DFT results

We ran PBEsol+DMFT on Fe (Fm-3m, cubic) (remark: doubtful: the result may owe much to the strain of another method's geometry) and found that its maximum PM-phase persistent d-shell moment is 0.595 Bohr magnetons, its highest instantaneous on-site magnetic moment of the d electrons is 1.909 Bohr magnetons and its quasiparticle mass renormalization is 1.869.

We ran PBEsol+DMFT on a neutral Al-on-Ru antisite (8-fold site) in Ru3PtAl4 (R-3m) (32-atom cell) and found that its maximum PM-phase persistent d-shell moment is 0.050 Bohr magnetons and its highest instantaneous on-site magnetic moment of the d electrons is 1.361 Bohr magnetons.

We ran PBEsol+DMFT on a tantalum atom occupying a niobium lattice site (Ta_Nb) (site 1 of 2) in MoNb2ZrS8 (P3m1, trigonal) (substituted fraction x = 1/6) and found that its maximum PM-phase persistent d-shell moment is 0.302 Bohr magnetons and its highest instantaneous on-site magnetic moment of the d electrons is 1.770 Bohr magnetons.

When Cu3VS2Te2 (Cmm2) is calculated with PBEsol+DMFT, the maximum PM-phase persistent d-shell moment is 0.078 Bohr magnetons and the highest instantaneous on-site magnetic moment of the d electrons is 1.797 Bohr magnetons.